First-principles data

| Compound | Functional | Remark | Result |
|---|---|---|---|
| a-AlZrON (34.7 at.% Al, 7.6 at.% Zr, 38.7 at.% O and 19 at.% N) | r²SCAN+rVV10 | a learned potential made the glass | volumetric mass density 3.679 g cm⁻³; tensile modulus 181 GPa; average cation coordination number 4.60; average distance between bonded atoms 1.913 Å; formation energy relative to the pure elements -2.62 eV atom⁻¹ |
| amorphous aluminum silicon barium oxide (Al0.41Si0.35Ba0.24O1.555) | r²SCAN with HSE06's shift | a learned potential made the glass | calculated E_g (Tauc) 6.10 eV; refractive index at 633 nm 1.617 |
| Fe-B-Si metallic glass (16 at.% B and 8 at.% Si, balance Fe) | r²SCAN | a learned potential made the glass | volumetric mass density 7.134 g cm⁻³; average coordination number Z 12.2; average distance between bonded atoms 2.491 Å; formation energy relative to the pure elements -0.0236 eV atom⁻¹ |
| amorphous Si52Sr39Mg9 oxide | r²SCAN | a learned potential made the glass | dielectric constant κ (static) 9.13 |
| amorphous silicon aluminum germanium oxide (Si0.57Al0.23Ge0.2O1.885) | r²SCAN+rVV10 | a learned potential made the glass | volumetric mass density 2.641 g cm⁻³; tensile modulus 63.7 GPa; average cation coordination number 4.05; average distance between bonded atoms 1.678 Å; formation energy relative to the pure elements -2.71 eV atom⁻¹ |
| a-Hf-Si-O (cation ratio Hf:Si = 53:47) | r²SCAN with HSE06's shift | a learned potential made the glass | calculated E_g (Tauc) 5.79 eV; refractive index at 633 nm 1.804 |
| a-AlSiON (29.1 at.% Al, 10.2 at.% Si, 54 at.% O and 6.7 at.% N) | r²SCAN+rVV10 | a learned potential made the glass | volumetric mass density 3.002 g cm⁻³; tensile modulus 147 GPa; average cation coordination number 4.36; average distance between bonded atoms 1.775 Å; formation energy relative to the pure elements -2.91 eV atom⁻¹ |
| a-SiZrON (30 at.% Si, 6.6 at.% Zr, 43.7 at.% O and 19.7 at.% N) | r²SCAN with HSE06's shift | a learned potential made the glass | calculated E_g (Tauc) 4.00 eV; refractive index at 633 nm 1.801 |
| amorphous niobium tungsten tellurium oxide (Nb0.39W0.05Te0.56O2.245) | r²SCAN with HSE06's shift | a learned potential made the glass | calculated E_g (Tauc) 3.61 eV; refractive index at 633 nm 2.166 |
| amorphous aluminum zirconium scandium oxide (Al0.65Zr0.28Sc0.07O1.64) | r²SCAN with HSE06's shift | a learned potential made the glass | calculated E_g (Tauc) 5.48 eV; refractive index at 633 nm 1.876 |
| a-S-Si-Ge-Se (24 at.% Si, 16 at.% Ge and 16 at.% Se, balance S) | r²SCAN | a learned potential made the glass | dielectric constant κ (static) 9.00 |
| amorphous Ti35W27Ta24Nb14 oxide | r²SCAN | a learned potential made the glass | dielectric constant κ (static) 19.3 |